Mg3Zn5S4Se4 (Pm), -0.75% uniaxial strain along [010] / MACE-MPA-0 (machine-learned potential) / volume: 23 Å³ per atom
HfS2, sheet, +2% uniaxial strain along a shortest lattice vector, other dimensions held / DFT (PBE) / mean distance to the nearest neighbour: 2.553 Å / height between the outermost atoms: 2.857 Å / shortest distance from Hf to its first shell of neighbours: 2.553 Å / longest distance from Hf to its first shell of neighbours: 2.569 Å
CrNNb (#129), -0.5% biaxial strain parallel to (001) / DFT (PBE) (remark: without LO-TO splitting) / highest zone-center phonon frequency: 563 cm⁻¹
Ge$_{2}$HfO$_{6}$Ti (#225) / DFT (LDA) (remark: doubtful) / hole mass (harmonic mean over directions): 1.514 m_e